Calculated properties

gaseous RuBr(CO)4⁻, singlet, anion of: bromotetracarbonylruthenium
functional: ωB97X-D3(BJ)
E_ZPE: 0.912 eV

alpha-quartz O2Si, gadolinium-for-silicon substitution
functional: DFT (r2SCAN)
closest gadolinium–oxygen distance, charge state 0: 2.06 Å
off-center displacement of Gd (charge state 0): 0.27 Å
closest gadolinium–oxygen distance, charge state -1: 2.10 Å
off-center displacement of Gd (charge state -1): 0.27 Å

bare m-HfO2(-111) surface, surface Hf atom (bonded to 6 O, and to C of the adsorbate; 0.9 Å below the adsorbate-free surface's top heavy atom) beside intact adsorbed ZnEt2, adsorbate coverage of 0.76 per nm²
functional: r2SCAN on r2SCAN+rVV10 geometries
ground-state partial charge on Hf from Bader analysis: 2.62 e
Bader charge of Hf with the core hole (hole charge included): 2.72 e

a single Ti adatom at an A step (with a square microfacet) of Ru(0001)
functional: transition-state theory on RPBE with PBEsol's prefactor
remark: the same calculation in r2SCAN+rVV10 missed its lab check on barriers; the prefactor is assumed, and may be tenfold off
per-path rate constant for interlayer exchange down the step at 25 °C: 1.1e+07 s⁻¹
per-path rate constant for interlayer exchange down the step at 100 °C: 1.5e+08 s⁻¹
per-path rate constant for interlayer exchange down the step at 250 °C: 2.8e+09 s⁻¹
per-path rate constant for interlayer exchange down the step at 400 °C: 1.4e+10 s⁻¹

HNMe2 adsorbed on hydroxylated wurtzite ZnO(10-10), with 3.0 terminal OH, 3.0 bridging OH and 3.0 H2O per nm², coverage 0.75 per nm², intact
functional: rev-vdW-DF2//r2SCAN+rVV10
remark: not checked against measurements
adsorbate binding energy E_b (more negative = stronger binding): -0.70 eV

bare W(110) vs. amorphous Si3N4, NH2 and NH densities 4.3 and 4.3 nm⁻², initial uptake of tetrakis(dimethylamido)hafnium after the inhibitor p-toluidine (100 Pa; a full layer wherever it stays), precursor partial pressure 10 Pa
functional: transition-state theory on r2SCAN+rVV10 (no better than guessing on published processes)
remark: this method missed its lab check on sticking probabilities; first steps on ideal surfaces, not a film's selectivity; one patch of a glass that a learned potential made; the slab has a lower form; this approach missed its lab check on selectivity
log10 of the relative uptake rate on W(110) versus Si3N4 at 150 °C: -5.0
log10 of the relative uptake rate on W(110) versus Si3N4 at 250 °C: -4.4
log10 of the relative uptake rate on W(110) versus Si3N4 at 350 °C: -3.8

Al3V (space group I4/mmm), (100) slab, axes: 3.8 × 3.8 × 8.3 Å
functional: optB88-vdW//rev-vdW-DF2
remark: not checked against measurements
surface formation energy: 1.92 J/m^2

InAs (F-43m) with Se on 3.7% of the As sites (6.6×10²⁰ cm⁻³), periodic array of neutral dopants, at the undoped r2SCAN+rVV10 lattice, no spin-orbit coupling
functional: TASK on r2SCAN geometries
remark: not checked against measurements
n/N_D: 1

regular Hf-O bonding site near the all-amorphous interface of HfO2 on SiO2, 2.1 Å into the amorphous HfO2 from interface 1, total charge 0, reaction: Hf-O + H2 → Hf-H + H-O
functional: hybrid DFT (HSE06)
remark: one path at one site in one model; not checked against measurements
forward barrier height: 1.87 eV
reverse barrier: 0.30 eV
energy difference between final and initial states, E_f − E_i: 1.57 eV

CO2 adsorbed on bare Mo(110), coverage 0.89 per nm², intact
functional: r2SCAN+rVV10
remark: at best metastable, as a reacted form is lower in r2SCAN+rVV10
surface deformation energy: 0.28 eV
ΔE_def of the adsorbate: 5.21 eV
ΔE_int of the deformed adsorbate and slab: -7.26 eV
ΔE_c,nl on adsorption (nonlocal dispersion term): -0.27 eV
ΔE_ZPE on adsorption: -0.02 eV
highest adsorbate harmonic frequency: 1067 cm⁻¹

PhSH adsorbed on hydroxylated anatase TiO2(001), with 4.7 terminal OH per nm², molecular adsorption, coverage 0.78 nm⁻²
functional: HSE06-D3//r2SCAN+rVV10
remark: not checked against measurements; the real surface's reconstruction is left out
adsorbate binding energy E_b (more negative = stronger binding): -1.00 eV

In-Ga-Zn oxide (amorphous, 3:1:1 metal atomic ratio), Zn atom (bonded to 4 O; 2.38 Å from the defect) at interstitial H (charge +1; as a hydroxyl; nearest metals Zn at 2.4 Å, Zn at 2.4 Å, In at 2.6 Å, Zn at 2.8 Å and Zn at 2.9 Å)
functional: HSE06 on r2SCAN geometries
remark: such values missed their lab check; a learned potential made the glass
nuclear quadrupole coupling constant C_Q of ⁶⁷Zn: 23.1 MHz

the gas-phase reaction WEt6 → WHEt5 + C2H4
functional: ωB97M-V//PBE0-D3(BJ)
remark: not checked against measurements
reaction enthalpy at 298 K: 66.5 kJ/mol
Gibbs free energy of reaction at 298 K and 1 bar: 13 kJ/mol
Gibbs free energy of reaction at 500 K and 1 bar: -23 kJ/mol
Gibbs free energy of reaction at 700 K and 1 bar: -57 kJ/mol

low-density a-InGaZnO4 (ρ = 5.53 g/cm³), In atom (neighbours O at 2.09, 2.15, 2.16, 2.21, 2.24 and 2.42 Å; nearest metal Ga at 3.06 Å; 4.04 Å from the defect) at an O vacancy holding one H (charge 0; as H on metal; the missing O was bonded to 1 In and 2 Zn; nearest metals Zn at 1.3 Å, Zn at 2.1 Å, In at 2.1 Å, Ga at 3.1 Å and Zn at 3.7 Å)
functional: LAK on r2SCAN geometries
remark: not checked against measurements; a learned potential made the glass; it may ionize in a larger cell; the isotropic part lacks core polarization; this form is never the stable one in HSE06
isotropic part of the ¹¹⁵In hyperfine tensor: 156 MHz
smallest-magnitude principal value of the ¹¹⁵In hyperfine tensor: 154 MHz
¹¹⁵In A-tensor principal value (middle by absolute value): 155 MHz
principal ¹¹⁵In hyperfine coupling constant of greatest magnitude: 161 MHz

initially clean Si(100)-p(2×2) with buckled dimers after adsorption of 5.1 H atoms per nm², removal of one surface atom as SiH(g), surface unit cell of 1.18 nm²
functional: r2SCAN+rVV10
remark: not checked against measurements; an upper bound
lowest removal energy found among the sites, with any ligands supplied by the surface: 6.74 eV

amorphous SiOCN with 11% H (modelled as Si40O40N18C10H14), reaction Si-O + HF → Si-F + H-O of one molecule with one Si-O bond, at one 1.65 Å bond picked for a low transition state, with the attacked Si bonded to 1 O, 2 N and 1 C, and the leaving O to 2 Si at an angle of 121° to the bond
functional: r2SCAN+rVV10
remark: the glass is a bond-switching model
zero-point shift in the energy of the molecular precursor state at the bond (free gas and empty glass as reference): 0.07 eV
ZPE-corrected minus uncorrected reaction energy (both measured from the free gas and the empty glass): 0.10 eV

splitting of chemisorbed CH3Br into adsorbed CH3 and a bromine adatom on Si-terminated TaSi2(10-12)
functional: harmonic transition-state theory on rev-vdW-DF2
remark: this method missed its lab check on barriers
log10(k_f/s⁻¹) at 200 °C: 4.5
log10(k_f/s⁻¹) at 300 °C: 5.9
log10(k_f/s⁻¹) at 400 °C: 7.0
log10(k_rev/s⁻¹) at 300 °C, per site at unit coverages: -8.8
log10 of the reactive uptake coefficient per gas-surface collision at T = 300 °C: -5.8

isolated neutral P–Ti atom pair, state: lowest found, ratio: interaction energy / unscreened nuclear repulsion energy
functional: scalar-relativistic r2SCAN
remark: not checked against measurements
V(r)/[Z₁Z₂e²/(4πε₀r)] at a separation of 0.15 Å: 0.359
V(r)/[Z₁Z₂e²/(4πε₀r)] at a separation of 0.2 Å: 0.274
V(r)/[Z₁Z₂e²/(4πε₀r)] at a separation of 0.25 Å: 0.218
V(r)/[Z₁Z₂e²/(4πε₀r)] at a separation of 0.3 Å: 0.178
V(r)/[Z₁Z₂e²/(4πε₀r)] at a separation of 0.35 Å: 0.142
V(r)/[Z₁Z₂e²/(4πε₀r)] at a separation of 0.4 Å: 0.114

an isolated pair of neutral V and Cd atoms, lowest electronic state found, spin-unrestricted
functional: scalar-relativistic r2SCAN
number of spin-up minus spin-down electrons with the atoms 1.3 Å apart: 5
number of spin-up minus spin-down electrons with the atoms 1.4 Å apart: 5
number of spin-up minus spin-down electrons with the atoms 1.5 Å apart: 5
number of spin-up minus spin-down electrons with the atoms 1.6 Å apart: 5
number of spin-up minus spin-down electrons with the atoms 1.8 Å apart: 5
number of spin-up minus spin-down electrons with the atoms 2 Å apart: 5

non-crystalline In-Ga oxide of metal composition In:Ga = 1:2, interstitial H (charge -1)
functional: DFT (r2SCAN)
remark: not checked against measurements; a learned potential made the glass; without the cell's charged background, about 0.2 eV higher per unit of positive charge; with the core hole its sign may differ; some sites include a lasting rearrangement of the glass; most sites probably have a lower form
ΔBE(O 1s) (initial state, with defect minus without for the same atoms, mean over O at r ≤ 4 Å from the defect, 8-site average): -0.14 eV
initial-state O 1s binding energy shift (averaged over O atoms within 4 Å of the defect, relative to the same atoms in the defect-free structure, minimum of 8 sites): -0.25 eV
maximum over 8 defect sites of the mean initial-state O 1s core-level binding-energy shift of O atoms within 4 Å of the defect, relative to the same atoms without the defect: 0.03 eV

SiH(NMe2)3 adsorbed on β-Si3N4(0001) with 6.0 NH2 and 6.0 NH per nm², molecular adsorption, coverage 0.67 nm⁻²
functional: r2SCAN+rVV10
surface deformation energy: 0.02 eV
ΔE_def of the adsorbate: 0.20 eV
ΔE_int of the deformed adsorbate and slab: -0.93 eV
ΔE_c,nl on adsorption (nonlocal dispersion term): -0.52 eV

the aqueous equilibrium [Bi(NH3)2(H2O)6]³⁺ ⇌ [Bi(NH3)2(OH)(H2O)3]²⁺ + 2 H2O + H⁺
functional: r2SCAN-D4/SMD//B3LYP-D4 with 12 explicit outer waters
remark: the same calculation in ωB97M-V/SMD missed its lab check; the method's mean absolute error on like measurements is 2.6 log units
acidity constant pK_a at 25 °C: 0.8

reactant complex of the gas-phase reaction Ru(C2H5)Cp(CO)2 + C6H5OH → Ru(OC6H5)(C2H5)(CO)2 + CpH, singlet; second reactant: a molecular model of a phenolic hydroxyl; surface modeled: an oxidised carbon mask, or a resist
functional: ωB97X-D3(BJ)
ruthenium–carbon distance for the bond that the reaction cleaves: 2.25 Å
Mayer bond index of the Ru-C bond that the reaction cleaves: 1.84
hydrogen–oxygen distance for the bond that the reaction cleaves: 0.97 Å
Mayer bond index of the H-O bond that the reaction cleaves: 0.95
r(Ru–O) for the bond made in the reaction: 4.48 Å
Mayer bond order of the new Ru–O bond made by the reaction: 0.00

NH3* → NH2* + H* on Rh(111) precovered with 4.0 Cl/nm², 1.01 nm² surface supercell
functional: optB88-vdW//rev-vdW-DF2
remark: not checked against measurements
ΔE of reaction with adsorbates at infinite separation: 0.53 eV